Computed values

HfZr2Ti4N7 [R3m], Pb substituting for Ti (site 1 of 4), 25% Pb
functional: MGGAC
near-Fermi-level density of states (DOS, window half-width ≈ 0.4 eV): 0.269 states/eV per atom

Sn2BiSbTe5 [Cm], (010) surface, 6.2 Å film
functional: rSCAN
EA: 3.71 eV

ZnV4GeC2 [P-6m2], boron dopant on a carbon site (B_C), on 1 of 8 sublattice sites
functional: hybrid DFT (HSE06)
near-Fermi-level density of states (DOS, window half-width ≈ 0.4 eV): 0.432 states/eV per atom

CuAsO4 [I41md], (110) surface, 9.0 Å film
functional: PBEsol+U
EA: 7.56 eV

ReZrSe4, free-standing 2D crystal
functional: HSEsol
work function: 5.58 eV

VSrO3 [P21/m], antimony dopant on a vanadium site (Sb_V), on 1 of 6 sublattice sites
functional: DFT-PBEsol
substitutional energy: 3.45 eV

ZrHf3O8 [Pmm2], neutral oxygen-site vacancy (V_O) (site 3 of 6), relative to the pure elements, supercell of 24 atoms
functional: revTPSS
remark: doubtful: it includes the strain energy of another functional's geometry
formation energy: 6.16 eV

Cd2Mg2S3Se [P3m1], iodine dopant on a sulfur site (I_S) (site 2 of 3), on 1 of 12 sublattice sites
functional: hybrid DFT (HSE06)
calculated largest energy gap near the Fermi level: 2.041 eV
calculated highest occupied to lowest unoccupied eigenvalue gap: 0.000 eV

CaCrF5 [C2/c], Y substituting for Ca, 1 in 4
functional: r2SCAN+rVV10
net μ_spin per cell: 13 μB
maximum atom-resolved spin moment: 2.634 μB

BaYB12 [Fm-3m], K substituting for Ba, 1 in 4
functional: DFT (r2SCAN)
lattice parameter a: 8.333 angstrom
avg. dopant–NN distance (24 neighbors): 3.053 angstrom
relative change in volume per atom: -0.475 %

Zn2Cd2S3Te [R3m], (11-20) facet, 4.0 Å thick layer
functional: WC
remark: doubtful: it includes the strain energy of another functional's geometry
surface energy γ: 0.28 J/m2

Ga4Se3S [Pmc21], free-standing 2D crystal, 2-layer
functional: HISS+SOC
remark: doubtful
ionisation energy: 6.50 eV

Cd2SSe [Pmm2], neutral selenium-site vacancy (V_Se) (site 2 of 2), relative to the pure elements, supercell of 24 atoms
functional: DFT-PBEsol
formation energy: 2.76 eV

PdLaGeP [P4/nmm], (100) facet, 10.4 Å thick layer
functional: r2SCAN+SOC
work function: 3.71 eV

AcHO2 [P21/m]
functional: DFT (LDA)
remark: doubtful: it includes the strain energy of another functional's geometry
formation energy per atom: -2.86 eV atom⁻¹

Si2Te [Cmcm]
functional: DFT (LDA)
calculated band gap Eg: 0.00 eV

Hf2Co4Ga3 [C2/m], (010) surface, 4.3 Å film
functional: hybrid DFT (HSE06)
remark: doubtful: it includes the strain energy of another functional's geometry
surface energy γ: 1.63 J/m2

gamma-Ti3O5, beryllium dopant on an oxygen site (Be_O) (site 1 of 3), on 1 of 20 sublattice sites
functional: r2SCAN+rVV10
near-Fermi-level density of states (DOS, window half-width ≈ 0.4 eV): 0.517 states/eV per atom

Y2Pt3CuGe4 [C222], Ni substituting for Pt (4-fold site), 1 in 9
functional: DFT-PBEsol
near-Fermi-level density of states (DOS, window half-width ≈ 0.4 eV): 0.434 states/eV per atom

CuRbO2 [C2/c], (100) facet, 6.4 Å thick layer
functional: hybrid DFT (HSE06)
EA: 1.01 eV

Nb2ZrSnS8 [P3m1]
functional: r2SCAN+D3(BJ)
near-Fermi-level density of states (DOS, window half-width ≈ 0.4 eV): 0.344 states/eV per atom

Cu4SrAs2 [P42/mnm], magnesium dopant on a copper site (Mg_Cu), on 1 of 16 sublattice sites
functional: r2SCAN-L
near-Fermi-level density of states (DOS, window half-width ≈ 0.4 eV): 0.233 states/eV per atom

Pt2IrNb3 [P4/mmm]
functional: PET-OMAD-S (machine-learned potential)
Voigt–Reuss–Hill shear modulus: 109.6 GPa
Hill-averaged Young's modulus: 283.7 GPa
second-order elastic constant C11: 402.6 GPa
second-order elastic constant C12: 95.19 GPa
second-order elastic constant C13: 177.4 GPa
second-order elastic constant C33: 366.8 GPa

CdSnAsSb [I212121]
functional: AM05
formation energy per atom: -0.01 eV atom⁻¹

ZnNi6Ru [P4/mmm], neutral ruthenium-site vacancy (V_Ru), 32-site supercell
functional: MS-B86bl
near-Fermi-level density of states (DOS, window half-width ≈ 0.4 eV): 0.902 states/eV per atom
spin polarisation in the vicinity of the Fermi level: -17.15 %
net μ_spin per cell: 16.33 μB
maximum atom-resolved spin moment: 1.338 μB

Au3TlO6 [C2/m], free-standing 2D crystal, 1 ML
functional: rVV10
cleavage energy: 0.59 J/m2

ZnCdMg6O8 [C2/m]
functional: DFT (r2SCAN)
formation energy per atom: -2.54 eV atom⁻¹

In5NAs3Sb [R3m], (11-20) surface, 4.2 Å film
functional: r2SCAN+SOC
EA: 3.71 eV

Nb2Ta4C3 [P3m1]
functional: optB86b-vdW
near-Fermi-level density of states (DOS, window half-width ≈ 0.4 eV): 0.337 states/eV per atom

ZrRb2Cl4Br2 [C2/m], (010) facet, 10.9 Å thick layer
functional: DFT (r2SCAN)
ionisation energy: 7.26 eV

Ga2Au5Ge2 [C2/m], (100) facet, 10.7 Å thick layer
functional: DFT (r2SCAN)
surface energy γ: 0.64 J/m2

Mg2Rh6C [Fm-3m], (111) surface, 4.5 Å film
functional: hybrid DFT (HSE06)
work function: 4.57 eV